Simulation summary

With rev-vdW-DF2, we obtain for the surface ring cyclo[C(CH)CCHCHCH] on Si-terminated PtSi(011) (in the setting with b < a < c) (remark: this method missed its lab check) a formation energy with CH4(g) and H2(g) as reference states of 6.66 eV. Calculations on the gas-phase dissociative ionization e⁻ + NiH(acac) → NiH + acac⁺ (rearranged) + 2 e⁻ (acac: acetylacetonato) with r²SCAN-D4//ωB97X-D3(BJ) (remark: not checked against measurements) yield a minimum energy thermochemically required for the reaction at 0 K of 12.27 eV. Calculations on the gas-phase dissociative ionization e⁻ + HfCp(OH)2 → Hf(OH)2⁺ + Cp + 2 e⁻ with B2GP-PLYP-D3(BJ)//ωB97X-D3(BJ) (remark: not checked against measurements) yield a minimum energy thermochemically required for the reaction at 0 K of 10.87 eV. With transition-state theory on optB88-vdW//r²SCAN+rVV10, we obtain for tetrakis(tert-butoxo)hafnium adsorbed on a full inhibitor layer of butylphosphonic acid (bound by BuPO3H2 + OH* → PC4H10O3* + H2O; 3.3 per nm²), less one molecule per cell, on amorphous HfO2 surface bearing 6.7 OH groups per nm² (1.19 nm² cell, gas at 10 Pa) (remark: not checked against measurements; crowded by its periodic images; one patch of a glass that a learned potential made; with estimated vibrations) a base-10 logarithm of the equilibrium fractional coverage of the intact adsorbate at 250 °C, without reactions of -1.6. With LAK on r²SCAN geometries, we obtain for an O atom (bonded to 4 In; 3.86 Å from the defect) at interstitial H (charge -1; as a hydroxyl; nearest metals In at 2.6 Å, In at 2.6 Å, In at 2.8 Å, In at 2.9 Å and In at 3.0 Å) in amorphous form of In2O3 (remark: such values missed their lab check; a learned potential made the glass; it may ionize in a larger cell; metals trap two of the electrons, and in HSE06 such forms are almost never as stable as charge +1; includes a lasting rearrangement of the glass; the sign means little, as η is near 1) a NQCC C_Q for ¹⁷O of -1.85 MHz. Calculations on the reaction Ir(CH2CHCHCH2)Cp(g) + 15/2 chd(g) → Ir(s) + 17/2 C6H6(g) + 4 H2(g) + 3 CH4(g) (chd: 1,3-cyclohexadiene) with r²SCAN+rVV10//rev-vdW-DF2 (remark: this method missed its lab check, putting depositions too far uphill) yield a ΔEel for the reaction of -6.35 eV, a reaction free energy at 200 °C with each gas at 1 bar of -11.21 eV, a reaction free energy at 300 °C with each gas at 1 bar of -12.02 eV and a reaction free energy at 400 °C with each gas at 1 bar of -12.85 eV. Calculations on a F_i-V_Si pair in 4H-silicon carbide (4H polytype, charge 0, spin 3/2, on the hexagonal site of Si, about Cs symmetry) with DD-PBE0 on HSE06 geometries (remark: such values missed their lab check; a state with opposed spins is lower; not HSE06's ground state; not corrected for spin contamination; values under 150 MHz may be the supercell's) yield a DSS of 1247 MHz and a magnitude of the spin-spin contribution to the fine-structure parameter E of 12 MHz. Calculations on the point defect Cu_Zr in monoclinic zirconia (charge 0, spin 1/2, about C1 symmetry, nucleus: O with 3 Zr at 2.07 to 2.18 Å, 2.67 Å from the atom with the most spin) with r²SCAN on HSE06 geometries (remark: in a test radical the isotropic part was over 25% off the all-electron value) yield an a_iso(¹⁷O) of -7.00 MHz and an axial component of the ¹⁷O hyperfine tensor, (A∥ − A_iso)/2 of -6.24 MHz. With PBEsol ΔSCF on r²SCAN+rVV10 geometries, we obtain for a surface Ru atom (bonded to 9 Ru, and to Ti of the adsorbate; level with the adsorbate-free surface's top heavy atom) beside the adsorbed product of the step TiCl4 → TiCl3* + Cl* on bare Ru(0001) (coverage 0.99 per nm²) (remark: its lab check passed, but had no case like this; the product may have lower forms) a Ru 3d5/2 BE (vs. EF, one-point calibration to experiment) of 279.60 eV and a Ru 3d5/2 binding energy shift relative to the substrate peak of -0.40 eV. Calculations on the solution equilibrium [Ru(H2O)6]^3+ + C5HF6O2^- <=> [Ru(C5HF6O2)(H2O)4]^2+ + 2 H2O with water as the solvent (ligand, in any protonation state: hexafluoroacetylacetonate) with PBE0-D3(BJ)/SMD//B3LYP-D4 with 12 explicit outer waters (remark: the same calculation in ωB97M-V/SMD missed its lab check; the method's mean absolute error on like measurements is 2.2 log units) yield a log10 of the complex formation constant at 25 °C of 9.7. Calculations on HF-induced splitting of Si(OH)2F-OSiH3 (SiO2 model cluster) at its Si–O bond under aqueous conditions (no further explicit waters, etchant at 1 mol/L, associative path) with LC-ωPBE-D3(BJ)/SMD//B3LYP-D4 (remark: this method missed its lab check) yield a ΔG‡ at 25 °C (maximum rise in G from the reactants or any prior minimum) of 93.8 kJ mol⁻¹ and a per-bond log10 TST rate (rate in s⁻¹) for 1 M etchant at T = 25 °C of -3.6. With RPBE, we obtain for Cl/Al(111) (single adatom) (remark: not checked against measurements) an adatom binding energy relative to the free atom (negative = bound) of -3.319 eV. With r²SCAN-D4//ωB97X-D3(BJ), we obtain for gaseous Co(iPr-amd) (name: (N,N'-diisopropylacetamidinato)cobalt) (remark: not checked against measurements; a ground state's spin is unsure) an AEA of 0.63 eV and a vertical detachment energy (VDE) of the anion of 0.81 eV. Calculations on an In atom (bonded to 6 O; 2.89 Å from the defect) at interstitial H (charge -1; as a hydroxyl; nearest metals Ga at 2.5 Å, Ga at 2.6 Å, In at 2.7 Å, In at 2.7 Å and In at 2.8 Å) in amorphous In-Ga-Zn oxide (In:Ga:Zn = 2:1:1) with HSE06 on r²SCAN geometries (remark: such values missed their lab check, which had only other elements; a learned potential made the glass; metals trap two of the electrons, and in HSE06 such forms are almost never as stable as charge +1; includes a lasting rearrangement of the glass) yield an indium-115 quadrupolar coupling C_Q of 213 MHz. With r²SCAN ΔSCF on r²SCAN+rVV10 geometries, we obtain for a surface O atom (bonded to Si, and to Mo of the adsorbate; 0.1 Å below the adsorbate-free surface's top heavy atom) beside the adsorbed product of the step O-H* + MoO2Cl2 → O-MoO2Cl* + HCl on OH-terminated Si(111) (one OH per surface Si atom) (coverage 0.87 per nm²) (remark: its lab check passed, but had no case like this; an idealized termination; the product may have lower forms; less sure, as electrons probably drifted into a level that the hole pulls down) an O 1s binding energy (referenced to the vacuum level of the adsorbate-free surface, calibrated to one measured line) of 536.47 eV. With r²SCAN, we obtain for an O atom (bonded to 1 In, 1 Ga and 1 Zn; 2.77 Å from the defect) at an O vacancy holding one H (charge -1; as H on metal; the missing O was bonded to 3 In and 1 Zn; nearest metals Zn at 1.6 Å, In at 1.9 Å, In at 2.4 Å, In at 2.4 Å and Ga at 3.5 Å) in amorphous InGaZnO4 (remark: not checked against measurements; a learned potential made the glass; metals trap two of the electrons, and in HSE06 such forms are almost never as stable as charge +1; without the cell's charged background, about 0.2 eV higher per unit of positive charge; with the core hole its sign may differ) an initial-state chemical shift of the O 1s binding energy from its mean in the defect-free film of 0.02 eV and an initial-state ΔBE(O 1s) vs. the same atom without the defect of 0.10 eV.